α-alumina (R-3c, rhombohedral), Mo(Al), ground-state structure at each charge state q by HSE (remark: the supercell may bias an open shell's anisotropy; not checked against measurements) => dE_f/dε_∥ ((001) biaxial strain, tension positive, charge state +1, E_F = E_VBM) -117 meV/%, formation energy change per unit tensile strain under [100] uniaxial stress, q = +1, E_F at the valence band maximum -41 meV/%